DFT results

Pt2Pd2Sn (C2/m); PET-OMat-S (machine-learned potential); formation enthalpy: -0.34 eV/atom
EuPd3 (Pm-3m), (111) surface plane, 4.7 Å thick film; DFT-PBEsol; specific surface energy: 1.24 J/m²
La3SO3 (R-3), neutral Cu_{i}, periodic cell with 28 atoms; optB88-vdW (remark: doubtful); net magnetic moment of the simulation cell (spin only): 0.116 μ_B; largest local magnetic moment (spin contribution): 0.007 μ_B
PdAgTl2Cl6 (I4/m), In_{Tl}, 1 out of 6; DFT-r2SCAN; substitutional energy: 0.58 eV